{"compound": "C substituting for O, with F added, near the a-HfO2/a-InGaZnO4 interface", "system": "z = 3.1 Å into amorphous InGaZnO4, with z = 0 at interface 1", "method": "HSE06", "remark": "one site in one model; shallow levels aren't counted; includes a wider rearrangement of the stack", "Fermi-level-independent charge state in the band gap of amorphous InGaZnO4 [e]": 5}
{"compound": "interstitial In near the interface of a-SiO2 on a-InGaZnO4 (interface model 2)", "system": "3.7 Å inside a-SiO2 from interface 2, O coordination number 4 (q = +3) and 1 (q = +1)", "method": "r²SCAN", "remark": "one site in one model; shallow levels aren't counted; includes a wider rearrangement of the stack", "Fermi-level-independent charge state in the band gap of amorphous InGaZnO4 [e]": 3}